1. amorphous Ga-Zn oxide (Ga:Zn = 2:1), Ga atom (bonded to 4 O; 3.61 Å from the defect) at an O vacancy holding two H (charge +2; as one H on metal and a hydroxyl; the missing O was bonded to 2 Ga and 2 Zn; nearest metals Ga at 1.7 Å, Ga at 2.3 Å, Zn at 2.4 Å, Zn at 2.5 Å and Ga at 3.5 Å): HSE06 on r²SCAN geometries (remark: such values missed their lab check; a learned potential made the glass) ⁷¹Ga C_Q -15.0 MHz
2. amorphous In-Ga mixed oxide with a molar In-to-Ga ratio of 1:5, Ga atom (bonded to 5 O; 3.62 Å from the defect) at an O vacancy holding one H (charge -1; as H on metal; the missing O was bonded to 1 In and 2 Ga; nearest metals Ga at 1.3 Å, Ga at 2.0 Å, In at 2.2 Å, Ga at 3.5 Å and Ga at 3.6 Å): r2SCAN meta-GGA (remark: such values missed their lab check; a learned potential made the glass; metals trap two of the electrons, and in HSE06 such forms are almost never as stable as charge +1) ⁷¹Ga C_Q 13.4 MHz, electric field gradient asymmetry parameter 0.75
3. amorphous Ga-Zn mixed oxide with a molar Ga-to-Zn ratio of 5:1, Ga atom (bonded to 4 O at 1.85 to 1.95 Å), melt-quench model no. 5, without defects: r²SCAN with semicore states (remark: such values missed their lab check; a learned potential made the glass) ⁷¹Ga C_Q 32.3 MHz